compound  symmetry  case  functional  theoretical direct band gap [eV]
KAuTe2  P4/mbm  (100) surface, 8.0 Å film  revTPSS  1.288
LiN3 (11-20)  R-3m  8.1 Å thick film  HSE06  4.992
B4CO4 (110)  I-4  12.1 Å thick film  GW (G₀W₀@r2SCAN)  7.678
Ga3As2Sb  P31m  (10-10) surface, 18.5 Å film  HSE06  1.129
RbLiTeCl6  P312  -  HSE12s  3.902
HgPF6Br  P1  -  HSE12+SOC  3.886
CsO3Cl  R3m  -  r2SCAN  5.851
HCdOF (010)  Pmn2_1  11.0 Å thick film  PBEsol  2.102